DFT results

As measured, Al4SiO8 (2:1 mullite, Pbam) has a density of 3.125 g/cm³ (298 K, X-ray diffraction). Within derived from the RPA on the volume (on r2SCAN's orbitals), Al4SiO8 (space group C2/m) is found to have a density by the RPA of 3.505 g/cm³.
When ScO(OH) (orthorhombic, Cmcm) is measured, the density is 3020 kg/m³, or 3.02 g/cm³. scandium oxide hydroxide (ScO(OH)) (space group Pmn21) was studied in derived from the RPA on the volume (on r2SCAN's orbitals), where its density by the RPA equals 3.40 g/cm³.
SrYScTe4 (strontium yttrium scandium telluride) (space group P2/m) was studied in derived from the RPA on the volume (on r2SCAN's orbitals), where its density by the RPA equals 5.12 g/cm³.
Within derived from the RPA on the volume (on r2SCAN's orbitals), MgHg2Se3 (magnesium mercury selenide) (space group Imm2) is found to have a density by the RPA of 6.58 g/cm³.
LaAlSi2 (lanthanum aluminum silicide) (space group P-3m1) was studied in derived from the RPA on the volume (on r2SCAN's orbitals), where its density by the RPA equals 4.28 g/cm³.
AlAsO4·H2O (space group P-1) was studied in derived from the RPA on the volume (on r2SCAN's orbitals), where its density by the RPA equals 3.696 g/cm³.
Within derived from the RPA on the volume (on r2SCAN's orbitals), Ag2BaSiTe4 (space group I222) is found to have a density by the RPA of 5.803 g/cm³.
Cu2SnSeS2 (space group Cmc21) was studied in derived from the RPA on the volume (on r2SCAN's orbitals), where its density by the RPA equals 5.14 g/cm³.
Heusler AlHfCu2 (space group Fm-3m) was studied in derived from the RPA on the volume (on r2SCAN's orbitals), where its density by the RPA equals 9.39 g/cm³.